Within PBEsol, CaB2Te4 [Cccm] is found to have a VRH shear modulus G of 22.23 GPa, an E_VRH of 54.91 GPa, a polycrystalline Poisson's ratio ν (Hill average) of 0.235, a longitudinal acoustic velocity (polycrystalline average) of 3.481 km s⁻¹, a transverse wave speed cT in a polycrystalline solid of 2.049 km s⁻¹ and a θD^el of 229.3 K.

rhombohedral ordered Mg0.8Zn0.2Se [R3m] was studied in PET-MAD-S 1.6 (machine-learned potential), where its VRH shear modulus G equals 19.03 GPa, its E_VRH equals 50.54 GPa, its elastic constant C11 equals 79.56 GPa, its elastic constant C12 equals 35.19 GPa, its elastic constant C13 equals 30.42 GPa and its elastic constant C33 equals 88.45 GPa.

Within MACE-MPA-0 (machine-learned potential), tetragonal BaAg2GaS4 [I-42m] is found to have a VRH shear modulus G of 20.16 GPa, an E_VRH of 53.07 GPa, an elastic constant C11 of 86.52 GPa, an elastic constant C12 of 57.58 GPa, an elastic constant C13 of 29.79 GPa and an elastic constant C33 of 53.39 GPa.

Within PET-OMat-S (machine-learned potential), monoclinic ZrPt2Ge3 [Pm] (remark: doubtful: it relaxed to a cell whose proportions differ from the given one's by over 8%) is found to have a VRH shear modulus G of 21.48 GPa, an E_VRH of 60.32 GPa, a polycrystalline Poisson's ratio ν (Hill average) of 0.404, a longitudinal acoustic velocity (polycrystalline average) of 3.680 km s⁻¹, a transverse wave speed cT in a polycrystalline solid of 1.478 km s⁻¹ and a θD^el of 184.6 K.

Within PET-OMAD-S (machine-learned potential), monoclinic SnV2O6 [C2/c] is found to have a VRH shear modulus G of 42.70 GPa, an E_VRH of 112.6 GPa, a polycrystalline Poisson's ratio ν (Hill average) of 0.319, a longitudinal acoustic velocity (polycrystalline average) of 5.536 km s⁻¹, a transverse wave speed cT in a polycrystalline solid of 2.856 km s⁻¹ and a θD^el of 426.0 K.

orthorhombic MgCu5 [Cmmm] was studied in EAM (force field) (remark: doubtful: it relaxed to a cell whose proportions differ from the given one's by over 8%), where its VRH shear modulus G equals 18.42 GPa, its E_VRH equals 52.28 GPa, its polycrystalline Poisson's ratio ν (Hill average) equals 0.419, its longitudinal acoustic velocity (polycrystalline average) equals 4.415 km s⁻¹, its transverse wave speed cT in a polycrystalline solid equals 1.649 km s⁻¹ and its θD^el equals 231.3 K.

Ba2Mg2CuAg [Imma] was studied in PET-MAD-S 1.6 (machine-learned potential), where its VRH shear modulus G equals 9.38 GPa, its E_VRH equals 24.67 GPa, its highest Γ-point phonon frequency of the simulation cell equals 224.6 cm⁻¹, its polycrystalline Poisson's ratio ν (Hill average) equals 0.316, its longitudinal acoustic velocity (polycrystalline average) equals 2.776 km s⁻¹ and its transverse wave speed cT in a polycrystalline solid equals 1.441 km s⁻¹.

orthorhombic Cd2AlPN4 [Pmn21] was studied in PET-OMat-S (machine-learned potential), where its VRH shear modulus G equals 72.02 GPa, its E_VRH equals 186.9 GPa, its polycrystalline Poisson's ratio ν (Hill average) equals 0.298, its longitudinal acoustic velocity (polycrystalline average) equals 6.640 km s⁻¹, its transverse wave speed cT in a polycrystalline solid equals 3.564 km s⁻¹ and its θD^el equals 511.9 K.